Simulation summary

ScInN$_2$ [P3m1] (P3m1 order with 50% unlike pairs) was studied in LDA, where its theoretical E$_g$ equals 1.58 eV.
Within r2SCAN+D3(BJ), AlInMgO$_4$ [Imma] (-2.25% biaxial strain in the (001) plane) is found to have an electron effective mass of 0.33 m_e.
Experiment gives NiSi (Pnma) a Young's modulus of 132 GPa (average for polycrystalline thin film). nickel monosilicide [P6$_3$/mmc] (started as NiAs type) was studied in PBE, where its D(E) averaged from about 0.2 eV below to about 0.2 eV above E$_F$ equals 0.447 states/eV per atom, its average v$_F$ equals 7.049 10⁵ m/s, its G$_{VRH}$ equals 44.55 GPa, its isotropic Young's modulus in the Voigt–Reuss–Hill (VRH) scheme equals 122.5 GPa, its ΔE relative to P213 equals 1.73 meV/atom and its polycrystalline Poisson's ratio ν (Hill average) equals 0.375.
MoTa [Cmmm] (+1.6% biaxial strain in the (001) plane) was studied in EAM (force field), where its cell volume per atom equals 16.9 Å³ per atom.
K$_2$SbNbO$_6$ [Fm-3m] was studied in HSE06@PBE, where its theoretical E$_g$ (direct) equals 3.915 eV.
Within PBEsol, Sc$_3$In$_5$N$_8$ [P-4] is found to have an enthalpy of formation of -0.65 eV/atom.
TlInTeSe [Ima2] was studied in r2SCAN, where its enthalpy of formation equals -0.57 eV/atom.
Within LDA, AgTiTeSe [R3m] (at 8 GPa) is found to have a cell volume per atom of 19.1 Å³ per atom.